Compound, Symmetry, Theory, Remark, Heat of formation [eV atom⁻¹]
Sr4AuCu3, Pmm2, LDA, -, -0.2
PbZnCu₂Te₄, "Aem2, orthorhombic", HSE06, doubtful: it includes the strain energy of another functional's geometry, -0.2
IrCoV₂Si₂, "P4̄m2, tetragonal", HSE06, -, -0.6
TiNb2WC4, R3m, r2SCAN, -, -0.6